DFT results

We ran PBEsol ΔSCF on HSE06 geometries on an Al atom (bonded to 4 O at 1.75 to 1.77 Å; 2.2 Å from the defect's centre; 3.2 Å into the amorphous Al2O3 from the interface) at an O vacancy (charge +2; 1.1 Å into the amorphous Al2O3 from the interface) in a stack of non-crystalline ZrO2 layer over a non-crystalline Al2O3 underlayer (remark: atoms' shifts narrowly missed their lab check; one small model of the interface; the frozen core made Al's shifts 12% off in test molecules) and found that its Al 2p core-level shift with respect to the mean binding energy in the interior of a-Al2O3 without the defect is 0.82 eV, its Al 2p binding energy shift due to initial-state effects, relative to the line averaged over the interior of the amorphous Al2O3 before the defect is introduced is 0.85 eV and its final-state contribution to the Al 2p core-level shift relative to the mean line inside defect-free amorphous Al2O3 is -0.03 eV.
We ran PBEsol ΔSCF on HSE06 geometries on an Al atom (bonded to 4 O at 1.73 to 1.79 Å; 2.3 Å from the defect's centre; 3.4 Å into the amorphous Al2O3 from the interface) at an O vacancy with added H (charge +3; 3.4 Å into the amorphous Al2O3 from the interface) in a stack of non-crystalline Al2O3 layer over a non-crystalline InGaZnO4 underlayer (remark: atoms' shifts narrowly missed their lab check; one small model of the interface; includes a wider rearrangement of the stack; atoms move off their sites; the passivant doesn't stay bonded at the defect; the frozen core made Al's shifts 12% off in test molecules) and found that its Al 2p core-level shift with respect to the mean binding energy in the interior of a-Al2O3 without the defect is 0.29 eV, its Al 2p binding energy shift due to initial-state effects, relative to the line averaged over the interior of the amorphous Al2O3 before the defect is introduced is 0.23 eV and its final-state contribution to the Al 2p core-level shift relative to the mean line inside defect-free amorphous Al2O3 is 0.06 eV.
When Al on Si's site next to O on C's site in 4H-SiC in P63mc (4H polytype, charge +1, on the Si site with 4 C at 1.88 to 1.89 Å and the C site with 4 Si at 1.88 to 1.90 Å, atom: Al with 3 C at 1.94 Å and 1 O at 2.07 Å, part of the defect) is calculated with HSE06 ΔSCF on r²SCAN geometries (remark: such values missed their lab check, which had only other elements), the Al 2p BE shift referenced to the aluminum-on-silicon defect with charge -1 is 1.88 eV.
We ran r²SCAN ΔSCF on HSE06 geometries on an Al atom (bonded to 1 F at 1.79 Å, 3 O at 1.83 to 1.90 Å and 1 As at 2.51 Å; bonded to the added F; 1.6 Å into the amorphous Al2O3 from the interface) at an As dangling bond (backed by two Ga and one In) with added F (charge -2; 0.7 Å into the amorphous Al2O3 from the interface) in a stack of Al2O3 on (110)-oriented In0.5Ga0.5As (remark: atoms' shifts narrowly missed their lab check; one small model of the interface; the alloy is an ordered stand-in; the passivant doesn't stay bonded at the defect; the defect has rebonded away from its first site; the frozen core made Al's shifts 12% off in test molecules) and found that its Al 2p binding energy shift with respect to the same atom without the defect is -1.30 eV.